Compound  Space group  System  Method  CBM depth below vacuum [eV]
AlBiS2  R-3m  (11-20) surface, 5.2 Å film  HISS  5.11
RbTiSe2  C2/c  (0 0 1) facet, 8.3 Å slab  GAM  3.76